DFT results

compound & symmetry & case & functional & remark & result \\
\hline
(110)-oriented Ti$_{3}$Ir surface & Fm$\bar{3}$m, No. 225 & 4.4 Å film & rMS-RPBEl & - & density of states within about 0.2 eV of the Fermi level 1.738 states/eV per atom \\
Sc$_{3}$RuPt$_{2}$ & P4/mmm, No. 123 & neutral Ru-on-Pt antisite defect (RuPt), 24-atom cell, from the pure elements & r2SCAN+rVV10 & doubtful: it includes the strain energy of another functional's geometry & defect formation energy 1.22 eV \\